{"compound": "Fe2CrCSn", "space_group": "P4/mmm, tetragonal", "method": "HSE06", "electronic density of states near the Fermi level (within about 0.2 eV) [states/eV per atom]": 0.261, "spin polarization around the Fermi energy [%]": 16.29, "highest spin magnetic moment among all atomic sites [μB]": 2.336}